Computed values

| compound | symmetry | functional | result |
|---|---|---|---|
| La2Sc2Pt2O | I4/mmm | r²SCAN | total DOS at the Fermi energy calculated with SOC 0.70 per eV per atom; atomization energy per atom with SOC 5.86 eV/atom |
| monoclinic As1 O7 P1 Zn2 | Cm, monoclinic | r²SCAN | formation energy from the elements -1.82 eV/atom |
| tetragonal As2 La1 Ni1 | I-4m2, tetragonal | r²SCAN | bulk elastic modulus 99 GPa |
| KIn3S5 | C2/m | r²SCAN | sulfur 3p band centre (filled states only, valence band top at zero) -1.84 eV |